Simulation summary

Within r2SCAN+rVV10, the etch step (*O)3SiCl + Cl2(g) → (*O)2SiCl2 + *OCl (Cl2 breaking the Si-O back bond) on amorphous SiO2 with a surface OH density of 4.1 nm⁻² (at the Si that starts bonded to O at 1.61, O at 1.63, O at 1.64 and Cl at 2.01 Å, whose 1.64 Å bond breaks, 1.45 nm² cell) (remark: one patch of a glass that a learned potential made; one site of one small amorphous model; the surface is metastable, as it has a lower form) is found to have a r(Si–Cl) (newly formed bond, product) of 2.02 Å and a r(O–Cl) (newly formed bond, product) of 1.69 Å.